{"formula": "rutile titanium dioxide", "case": "Cr_Ti defect, charge -1, spin 3/2, about D2h symmetry, nucleus: Ti with 6 O at 1.89 to 2.00 Å, 2.91 Å from the atom with the most spin, mean of 2 alike", "xc": "DD-PBE0 on HSE06 geometries", "remark": "hardly checked against measurements for such a metal", "isotropic ⁴⁷Ti hyperfine coupling a [MHz]": -1.18, "axial ⁴⁷Ti hyperfine coupling b (A∥ = a + 2b) [MHz]": -0.12}